r2SCAN+rVV10 gives ZrCl$_{4}$ on vicinal-silanol-terminated α-quartz SiO$_{2}$(10$\bar{1}$0) (7.6 silanols per nm²) (molecular adsorbate, areal density 0.76 nm⁻²) a shortest bond from adsorbate Zr to surface O of 2.33 Å, a shortest hydrogen bond (O-H···Cl, from the surface's H to the acceptor) of 2.14 Å and a largest change in Zr-Cl bond length on adsorption of 0.085 Å. LAK on r2SCAN geometries predicts that a Ga atom (bonded to 5 O; 3.86 Å from the defect) at an O vacancy (charge +2; the missing O was bonded to 1 In and 2 Zn; nearest metals Zn at 2.0 Å, In at 2.0 Å, Zn at 2.1 Å, Ga at 3.5 Å and In at 3.7 Å) in amorphous multicomponent oxide with In, Ga and Zn cations in a mole ratio of 1:2:1 (remark: such values missed their lab check; a learned potential made the glass; includes a lasting rearrangement of the glass) has a quadrupole coupling C_Q of ⁷¹Ga of 20.1 MHz. HSE06-D3(BJ)//r2SCAN+rVV10 gives the etch step PF3(g) → F (on 1 Al) + PF2 (on 1 O) (PF3 breaking its P-F bond) on bare a-Al$_{2}$O$_{3}$ (simulation cell of 1.11 nm²) (remark: one patch of a glass that a learned potential made) a theoretical gap of the thin slab with its surface states (before the step) of 5.36 eV, a highest occupied level of the slab (before the step, relative to vacuum) of -8.05 eV, a lowest unoccupied level of the slab (before the step, relative to vacuum) of -2.69 eV, a theoretical gap of the thin slab with its surface states (at the transition state) of 5.05 eV and a theoretical gap of the thin slab with its surface states (with the products adsorbed) of 5.52 eV. DFT-r2SCAN predicts that an O atom (bonded to 3 Ga; 3.07 Å from the defect) at an O vacancy with one H 3.9 Å away (charge -1; as H on metal; the missing O was bonded to 2 Ga and 2 Zn; the metals nearest to the vacant site are Ga at 1.4 Å, Ga at 1.7 Å, Ga at 2.1 Å, Ga at 3.0 Å and Ga at 3.6 Å) in non-crystalline Ga-Zn oxide of metal composition Ga:Zn = 5:1 (remark: such values missed their lab check; a learned potential made the glass; metals trap two of the electrons) has a quadrupole coupling C_Q of ¹⁷O of -5.81 MHz and a field-gradient asymmetry η of 0.88. binary-encounter-Bethe (BEB) theory on G0W0 levels//ωB97X-D3(BJ) predicts that gaseous BEt3 (name: triethylborane) (remark: not checked against measurements) has a total electron-impact ionization cross section at 100 eV of 19.9 Å², a total electron-impact ionization cross section at 200 eV of 15.5 Å², a total electron-impact ionization cross section at 500 eV of 8.96 Å² and a total electron-impact ionization cross section at 1000 eV of 5.40 Å². HSE06 ΔSCF on r2SCAN+rVV10 geometries predicts that an O atom (bonded to H and P; donating an H bond to O; O-P 1.57 Å) of intact adsorbed BuPO3H2 on OH-terminated anatase TiO$_{2}$(001) (4.7 terminal OH nm⁻²) (adsorbed at a surface density of 0.78 × 10¹⁴ per cm²) (remark: its lab check passed, but had no case like this; the real surface's full reconstruction is left out) has a core-level O 1s binding energy (from the vacuum level of the adsorbate-free surface, calibrated to one measured line) of 538.55 eV and a core-level O 1s binding-energy shift (relative to the substrate's own line) of 2.79 eV. DFT-r2SCAN predicts that Al$_\text{Zr}$ in ordered Hf$_{0.5}$Zr$_{0.5}$O$_{2}$ (space group Pc) (μ$_{tot}$(q = 0) = 1 μB, μ$_{tot}$(q = -1) = 0 μB) (remark: the same atoms are lower as another defect; the host also self-traps holes; from an extrapolated curve; such barriers missed their lab check, and real ones can be far lower) has a classical capture barrier from the configuration-coordinate curves (hole capture at charge -1) of 0.11 eV and a Marcus capture barrier (hole capture at charge -1) of 0.14 eV. r2SCAN ΔSCF gives the N$_\text{i}$–Ti$_\text{Si}$ complex in 4H-silicon carbide (space group P6$_{3}$mc) (4H polytype, charge -1, on the Si site with 4 C at 1.88 to 1.89 Å and the C site with 4 Si at 1.88 to 1.90 Å, atom: C with 1 N at 1.38 Å, 2 Si at 1.79 Å and 1 Ti at 2.06 Å, 1.4 Å from the defect) (remark: such values missed their lab check) a core-level C 1s binding-energy shift (relative to the same site in the perfect crystal) of -0.95 eV, a core-level C 1s binding-energy shift (relative to the mean over C's sites in the perfect crystal) of -0.97 eV, an initial-state part of the C 1s shift (relative to the same site in the perfect crystal) of -0.93 eV and a final-state (screening) part of the C 1s shift (relative to the same site in the perfect crystal) of -0.02 eV. DFT-PBEsol predicts that Ta diffusion along the Σ5 (210)[001] symmetric tilt grain boundary in fcc Cu (remark: the same calculation in r2SCAN missed its lab check) has a segregation energy from its most stable site in bulk Cu (negative if bound) of -0.57 eV. LAK on r2SCAN geometries predicts that a Ga atom (bonded to 4 O; 3.21 Å from the defect) at an O vacancy (charge +2; the missing O was bonded to 1 In and 2 Ga; nearest metals Ga at 2.0 Å, In at 2.6 Å, Zn at 2.8 Å, Ga at 2.8 Å and Ga at 3.2 Å) in low-density amorphous InGaZnO$_{4}$ (5.24 g/cm³) (remark: such values missed their lab check; a learned potential made the glass; includes a lasting rearrangement of the glass) has a quadrupole coupling C_Q of ⁷¹Ga of 8.1 MHz. ωB97X-D3(BJ) gives the gas-phase oxidative-addition TS for Pt(CH$_{2}$CHCH$_{2}$)$_{2}$ + N$_{2}$H$_{4}$ → Pt(CH$_{2}$CHCH$_{2}$)$_{2}$(NH$_{2}$)$_{2}$ (singlet PES) (remark: spin-contaminated) a magnitude of the imaginary frequency of 729 cm-1, a total Hirshfeld charge on the first reactant's atoms of 0.00 e and a magnitude of the net spin population on the first reactant's atoms of 0.34. DFT-r2SCAN predicts that N replacing O near the interface of an amorphous Al$_{2}$O$_{3}$ layer on amorphous InGaZn$_{4}$O$_{7}$ (interface 1, depth 5.2 Å into a-Al$_{2}$O$_{3}$, 3 aluminum neighbors) (remark: one site in one model; a metastable level in HSE06; the same calculation in HSE06 missed its lab check) has a transition level above valence band of amorphous InGaZn4O7 (+1/0) of 1.06 eV and a transition level above valence band of amorphous InGaZn4O7 (0/-1) of 1.26 eV. r2SCAN+rVV10 gives a free-standing (100) film of 8 cation layers cut from tetragonal (P42/nmc) HfO2 (indexed on a 3.6 × 3.6 × 5.2 Å cell, with 1 × (O replaced by 2 F) on each face per 37 Å² cell) (remark: not checked against measurements; it may have no barrier to the lower form; only metastable; the k-mesh can miss a band edge) an electron affinity (from the bulk band edge, mean of both faces) of 3.21 eV. DFT-HSE06 predicts that the Mn$_\text{Ga}$–In$_\text{Ga}$ complex in gallium nitride (GaN) (charge 0, spin 2, about Cs symmetry, nucleus: N with 3 Ga at 1.94 Å and 1 Mn at 2.03 Å, 2.03 Å from the atom with the most spin) has an isotropic ¹⁴N hyperfine coupling a of 3.55 MHz, an axial ¹⁴N hyperfine coupling b (A∥ = a + 2b) of 0.70 MHz, a quadrupole coupling eQVzz/h of ¹⁴N of -1.23 MHz, a field-gradient asymmetry η of 0.27, a net spin on the atom (in its Voronoi cell) of 0.068 electrons and a net s spin on the atom (in its PAW sphere) of 0.005 electrons. ωB97M-V//ωB97X-D3(BJ) gives the gas-phase dissociation SbCl2(NHtBu)⁺ → SbCl(NHtBu)⁺ + Cl (remark: not checked against measurements; the ion is at best metastable) a dissociation energy at 0 K of 1.92 eV. G0W0@ωB97X-D3(BJ)//ωB97X-D3(BJ) gives gaseous MoHF4 (name: tetrafluorohydridomolybdenum) (remark: not checked against measurements) a binding energy of occupied level 1 (counted from the highest, with levels of like energy grouped) of 10.3 eV, a binding energy of occupied level 2 (counted from the highest, with levels of like energy grouped) of 13.6 eV, a binding energy of occupied level 3 (counted from the highest, with levels of like energy grouped) of 13.9 eV, a binding energy of occupied level 4 (counted from the highest, with levels of like energy grouped) of 14.8 eV, a binding energy of occupied level 5 (counted from the highest, with levels of like energy grouped) of 14.9 eV and a binding energy of occupied level 6 (counted from the highest, with levels of like energy grouped) of 15.0 eV. r2SCAN+rVV10 predicts that an N atom (in C12H30N4W; bonded to 2 C and W) of reacted W(NtBu)2(NMe2)2 (split into C10H24N3W (on N and Ta) and C2H6N (on Ta)) on distorted cubic TaN(100) without adsorbates (adsorbed at a surface density of 0.65 × 10¹⁴ per cm²) (remark: the thin slab distorts; the surface is metastable, as it has a lower form; other products may be lower) has a bond length N-C of 1.45 Å, a bond length N-W of 1.98 Å and a height above the adsorbate-free surface's top heavy atom of 3.0 Å. DFT-HSE06 gives the Hf$_\text{Al}$–Ge$_\text{Al}$ complex in aluminum nitride (AlN) (charge +1, spin 1/2, about C1 symmetry, nucleus: N with 3 Al at 1.89 to 1.91 Å and 1 Ge at 1.92 Å, 1.92 Å from the atom with the most spin) (remark: this charge is never the stable one) a net p spin on the atom (in its PAW sphere) of 0.043 electrons. DFT-r2SCAN predicts that a Ga atom (neighbours O at 1.80, 1.86 and 1.92 Å; H at 1.65 Å; nearest metal Zn at 3.06 Å; 1.65 Å from the defect) at an O vacancy holding one H (charge +1; as H on metal; the missing O was bonded to 2 Ga and 1 Zn; nearest metals Zn at 1.9 Å, Ga at 2.0 Å, Ga at 2.5 Å, Ga at 3.1 Å and Ga at 3.2 Å) in non-crystalline Ga-Zn oxide of metal composition Ga:Zn = 2:1 (remark: such values missed their lab check; a learned potential made the glass) has a quadrupole coupling C_Q of ⁷¹Ga of -21.0 MHz and a field-gradient asymmetry η of 0.88. DFT-r2SCAN gives an O vacancy holding one H in amorphous In-Y oxide (In:Y = 5:1) (6 sampled sites that can trap electrons, Fermi level at the conduction band minimum) (remark: a learned potential made the glass; not checked against measurements) a share of sites whose stable charge is +1 of 100 %. HSE06 on r2SCAN geometries gives an O atom (bonded to 3 Ga at 1.84 to 1.90 Å) in amorphous multicomponent oxide with In, Ga and Zn cations in a mole ratio of 2:3:1 (no defects, quench #7) (remark: such values missed their lab check; a learned potential made the glass) a quadrupole coupling C_Q of ¹⁷O of 6.21 MHz. DFT-r2SCAN predicts that an O atom (bonded to 3 In; to 4 In without the defect; 1.60 Å from the defect) at interstitial H (charge +1; as a hydroxyl; nearest metals In at 2.6 Å, In at 2.6 Å, In at 2.6 Å, In at 2.8 Å and In at 3.2 Å) in amorphous In-Ga oxide (In:Ga = 3:1) (remark: not checked against measurements; a learned potential made the glass; includes a lasting rearrangement of the glass; without the cell's charged background, about 0.2 eV higher per unit of positive charge; with the core hole its sign may differ) has an initial-state O 1s binding-energy shift (relative to its element's mean in the defect-free film) of -0.15 eV and an initial-state O 1s binding-energy shift (relative to the same atom without the defect) of -0.07 eV. DFT-PBEsol gives interstitial B at the coincidence interface of Si-terminated NiSi2(111) with Ta-terminated WC-type TaN(0001) (one solute atom per 0.88 nm², matched at 7:12 surface cells, rotated by 10.9°, TaN strained by -1% and -1%) (remark: the same calculation in r2SCAN missed its lab check; an idealized interface, with no sites tried inside the TaN; the fracture surfaces are metastable; the conductor would break within itself first; a host atom has crossed to the other face) a Rice-Wang change in the work of separation per solute atom (negative if embrittling) (solute on the TaN fracture surface) of -0.26 eV. r2SCAN+rVV10 gives the etch step (*Ge)GeHF2 + H2O(g) → *GeH + GeHF2(OH)(g) (H2O breaking the last Ge-Ge back bond) on Ge(111), with one H on each top Ge atom (1.25 nm² cell) (remark: not checked against measurements) an adsorption energy before reaction (negative if bound) of -0.34 eV, a reaction energy (from the separated reactants to the separated products) of 0.30 eV, a reaction energy (from the separated reactants to the adsorbed products, before desorption) of 0.07 eV and a desorption energy of the gaseous product of 0.23 eV. r2SCAN+rVV10 on rev-vdW-DF2 geometries gives an ordered monolayer of the phosphonic acid C4H11O3P (R-PO(OH)2 → RPO3H* + ½ H2, R = butyl) on pristine Re(0001) (4.36 molecules/nm², 2 per cell) (remark: this kind of calculation missed its lab check; such changes were mostly too negative) a change in work function on coating of -2.65 eV. PBEsol on rescaled r2SCAN geometries gives one additional C atom incorporated in an amorphous TaC matrix (single model, ground-state site, Ta neighbours (2.12, 2.16, 2.27, 2.29, 2.34 Å), ZPE not included) (remark: not checked against measurements; a learned potential made the glass) a solution energy at the most stable site (per atom, from diamond) of -0.11 eV. DFT-r2SCAN predicts that an O atom (bonded to 1 In and 2 Ga at 1.91 to 2.17 Å) in amorphous In-Ga oxide (In:Ga = 1:2) (defect-free, quenched sample 8) (remark: such values missed their lab check; a learned potential made the glass) has a quadrupole coupling C_Q of ¹⁷O of 5.22 MHz and a field-gradient asymmetry η of 0.31. DFT-HSE06 gives Fe on Ga's site with added H near the interface of amorphous SiO2 on amorphous InGaZnO4 (2.6 Å into the amorphous InGaZnO4 from interface 1) (remark: one site in one model; not checked against measurements) a passivation reaction energy (negative if exothermic) exchanging atoms with H2 molecules (Fermi level at mid-gap of amorphous InGaZnO4) of -2.01 eV. DD-r2SCAN gives Hg$_\text{Ge}$ in argutite (germanium dioxide) (lowest formation energy configuration for each q) (remark: the supercell may bias an open shell's anisotropy; not checked against measurements) a slope of the formation energy with tensile biaxial strain in the (001) plane (charge 0) of -180 meV/% and a slope of the formation energy with tensile strain under uniaxial stress along [100] (charge 0) of -47 meV/%. ωB97M-V/C-PCM//B3LYP-D4 gives the aqueous cleavage of the Si-O bond of Si(OH)F2-OH by H2PO4⁻ (3 further explicit waters, etchant at 1 mol/L, associative path) (remark: this method missed its lab check) a Gibbs energy barrier at 25 °C (largest rise from the reactants or any minimum reached first) of 43.5 kJ/mol and a log10 of the Eyring rate per bond in s⁻¹ (25 °C, 1 mol/L of etchant) of 5.2. LAK ΔSCF on r2SCAN geometries predicts that an Al atom (bonded to 1 N at 2.07 Å and 5 Ti at 2.65 to 3.00 Å; bonded to the added N; in the electrode's outer plane) at interstitial N (0.3 Å outside the electrode's outer plane) in a stack of Ti$_{3}$AlC(001)/amorphous HfO$_{2}$/Ti$_{3}$AlC(001) (remark: atoms' shifts narrowly missed their lab check; one small model of the interface; the stack's own moments are left out) has a core-level Al 2p binding energy (from the Fermi level, calibrated to one measured line) of 72.22 eV. DFT-HSE06 gives the Sr$_\text{Zr}$–Si$_\text{Zr}$ complex in m-zirconia (charge -1, spin 1/2, about C1 symmetry, nucleus: Sr with 8 O at 2.27 to 3.05 Å, part of the defect, 4.59 Å from the atom with the most spin) (remark: this charge is never the stable one) a quadrupole coupling eQVzz/h of ⁸⁷Sr of 91.6 MHz, a field-gradient asymmetry η of 0.87, a net spin on the atom (in its Voronoi cell) of 0.006 electrons, a net s spin on the atom (in its PAW sphere) of 0.001 electrons, a net p spin on the atom (in its PAW sphere) of 0.002 electrons and a net d spin on the atom (in its PAW sphere) of 0.004 electrons.